DFT results

Crystal; System; Functional; Remark; Result
gas-phase ion-pair dissociation e⁻ + CrBr3 → CrBr2⁺ + Br⁻ + e⁻; -; ωB97M-V//ωB97X-D3(BJ); not checked against measurements; thermodynamic threshold energy at 0 K 8.40 eV
amorphous Ga-Zn-O with Ga:Zn = 1:5; "Zn atom (neighbours O at 1.89, 1.95 and 1.99 Å; H at 1.66 Å; nearest metal Zn at 3.10 Å; 1.66 Å from the defect) at an O vacancy holding two H (charge 0; as two H on metals; the missing O was bonded to 4 Zn; nearest metals Zn at 1.7 Å, Zn at 1.8 Å, Zn at 2.8 Å, Zn at 2.9 Å and Zn at 3.7 Å)"; LAK ΔSCF on r²SCAN geometries; "not checked against measurements; a learned potential made the glass"; Zn 2p core-level binding energy shift relative to the Zn average in the defect-free film -0.11 eV